CaCdO6SrTe [Cm], constrained to the SrCaMgTeO6 lattice | PBEsol (remark: without LO-TO splitting) | top zone-centre optical mode: 786 1/cm
AlAuZr [P63/mmc] | HSE06 (remark: without LO-TO splitting) | top zone-centre optical mode: 335 1/cm
BNbO4 [F-43m], +2% (001) biaxial strain, out-of-plane dimension fixed | r2SCAN (remark: without LO-TO splitting) | top zone-centre optical mode: 1070 1/cm
CCsFO3Sr [P-6m2], +1.5% (11-20) biaxial strain, out-of-plane dimension fixed | PBEsol (remark: without LO-TO splitting) | top zone-centre optical mode: 1429 1/cm
Ir2Mn [Cmmm], [010] axis strained uniaxially by +3.6% | r2SCAN (remark: without LO-TO splitting) | top zone-centre optical mode: 236 1/cm
Mo4Nb3Ta [Pmmm], +1.6% strain along [010], no Poisson relaxation | r2SCAN (remark: without LO-TO splitting) | top zone-centre optical mode: 247 1/cm
Ge7Si3Sn2 [P3m1], sheared by +1.5% between the [1-100] and [11-20] axes | PBEsol (remark: without LO-TO splitting) | top zone-centre optical mode: 438 1/cm
Al2NiPt [P4/mmm] | rVV10 (remark: without LO-TO splitting) | top zone-centre optical mode: 323 1/cm
In2MoTi3 [P4/mmm] | PBEsol (remark: without LO-TO splitting) | top zone-centre optical mode: 302 1/cm
TaNb2AsSb2 [Imm2] | PET-OMAD-S (machine-learned potential) (remark: without LO-TO splitting) | top zone-centre optical mode: 261 1/cm
H6IrLa [R-3m] | r2SCAN (remark: without LO-TO splitting) | top zone-centre optical mode: 2157 1/cm
HfRu3Zr2 [P4/mmm], [001] axis strained uniaxially by -1.5% | PBEsol (remark: without LO-TO splitting) | top zone-centre optical mode: 266 1/cm
Co2FeRh [I-4m2], under an applied pressure of 4 GPa | r2SCAN (remark: without LO-TO splitting) | top zone-centre optical mode: 290 1/cm
arsenopyrite-type IrN2 | r2SCAN (remark: without LO-TO splitting) | top zone-centre optical mode: 882 1/cm
Mo2P4TaW [Amm2] | PET-OMat-S (machine-learned potential) (remark: without LO-TO splitting) | top zone-centre optical mode: 432 1/cm
Au4Si [I-42m] | HSE06 (remark: without LO-TO splitting) | top zone-centre optical mode: 318 1/cm